Task: estimate the r²SCAN + spin-orbit coupling result for TlNaB₂Br₈ (R-3).
Answer: spin splitting of the valence band 0.00 meV, k-linear spin-splitting coefficient of the valence band 0.00 eV Å, conduction-electron spin splitting 0.00 meV and spin-splitting strength α in the conduction band 0.00 eV Å